When AlGaCr₄C₂ (P-6m2) (-1% biaxial strain in the (0001) plane) is calculated with PBE, the cell length a is 2.824 Å, the unit cell dimension c is 12.70 Å, the density is 6.222 g/cm^3, the average nearest-neighbor distance ⟨dNN⟩ is 2.130 Å, the d_min(Al–first shell) is 2.665 Å and the distance from aluminum to the furthest atom in its first coordination sphere is 2.824 Å.
We ran r²SCAN on GaScMgO₄ (R3m) (-1.5% biaxial strain in the (0001) plane) and found that its cell length a is 3.254 Å, its unit cell dimension c is 25.43 Å, its density is 4.338 g/cm^3, its average nearest-neighbor distance ⟨dNN⟩ is 1.959 Å, its d_min(Ga–first shell) is 1.879 Å and its distance from gallium to the furthest atom in its first coordination sphere is 1.980 Å.
When CoScSr₃O₆ (R-3c) is calculated with PBE+U, the cell length a is 9.707 Å and the unit cell dimension c is 10.83 Å.
We ran PBEsol on AlBAsSb (R3m) (at 1 GPa) and found that its cell length a is 3.263 Å, its unit cell dimension c is 24.37 Å, its density is 5.197 g/cm^3, its average nearest-neighbor distance ⟨dNN⟩ is 2.229 Å and its first-shell ⟨d⟩ at the Al site is 2.579 Å.
We ran PBE+U on Pt₂GdTbSi₄ (Immm) and found that its cell length a is 4.290 Å, its unit-cell parameter b is 8.531 Å and its unit cell dimension c is 16.03 Å.
When Se₅Te (C2) (-1.5% biaxial strain in the (010) plane) is calculated with PBE+D3(BJ), the cell length a is 12.49 Å, the unit-cell parameter b is 4.147 Å, the unit cell dimension c is 7.035 Å, the density is 5.727 g/cm^3, the average nearest-neighbor distance ⟨dNN⟩ is 2.488 Å and the d_min(Te–first shell) is 2.654 Å.
When Nb₂Ta₂CN₃ (P4/mmm) (at 6 GPa) is calculated with r²SCAN, the cell length a is 4.400 Å, the unit cell dimension c is 4.396 Å, the density is 11.74 g/cm^3, the average nearest-neighbor distance ⟨dNN⟩ is 2.198 Å, the d_min(Ta–first shell) is 2.198 Å and the distance from tantalum to the furthest atom in its first coordination sphere is 2.200 Å.
When In2B2N3As (Cm) (at 5 GPa) is calculated with PBE, the cell length a is 12.05 Å, the unit-cell parameter b is 3.300 Å, the unit cell dimension c is 5.536 Å, the density is 6.129 g/cm^3, the average nearest-neighbor distance ⟨dNN⟩ is 1.744 Å and the d_min(As–first shell) is 2.110 Å.
When MnTiSr₂O₆ (P4/mmm) (-0.8% biaxial strain in the (001) plane) is calculated with PBEsol (remark: not the ground state), the cell length a is 3.826 Å, the unit cell dimension c is 7.692 Å, the density is 5.515 g/cm^3, the average nearest-neighbor distance ⟨dNN⟩ is 2.056 Å, the d_min(O–first shell) is 1.878 Å and the distance from oxygen to the furthest atom in its first coordination sphere is 1.968 Å.
We ran PBEsol on Sc₂O₃ (R3m) (-2.4% uniaxial strain along [11-20]) and found that its cell length a is 3.405 Å, its unit cell dimension c is 18.30 Å, its density is 3.815 g/cm^3, its average nearest-neighbor distance ⟨dNN⟩ is 2.034 Å, its d_min(Sc–first shell) is 1.955 Å and its distance from scandium to the furthest atom in its first coordination sphere is 2.311 Å. In experiments on unstrained Sc2O3 (cubic, Ia-3), the density is 3860 kg/m³.
When NiPtCoFe (Pmm2) (+0.8% uniaxial strain along [010]) is calculated with PBEsol, the cell length a is 2.604 Å, the unit-cell parameter b is 3.534 Å, the unit cell dimension c is 5.197 Å, the density is 12.79 g/cm^3, the average nearest-neighbor distance ⟨dNN⟩ is 2.501 Å and the d_min(Fe–first shell) is 2.506 Å.
When SnIn₂CuAu₄ (Pmm2) is calculated with r²SCAN, the cell length a is 3.531 Å, the unit-cell parameter b is 4.285 Å, the unit cell dimension c is 10.58 Å, the density is 12.45 g/cm^3, the average nearest-neighbor distance ⟨dNN⟩ is 2.764 Å and the d_min(In–first shell) is 2.648 Å.